crystal; symmetry; theory; remark; enthalpy of formation [eV/atom]
rhombohedral Ti-Nb-Cu-Al compound TiNbCuAl₃; R3m, rhombohedral; HSE06; -; -0.4
Pt3Ni3Ge2Si; P-62m; r2SCAN; -; -0.5
rhombohedral BaSb₂O₄; R3̄m, rhombohedral; r²SCAN+D3(BJ); -; -1.8
rhombohedral Mn₃MoS₈ (manganese molybdenum sulfide); R3̄m, rhombohedral; TM; doubtful: it includes the strain energy of another functional's geometry; -0.6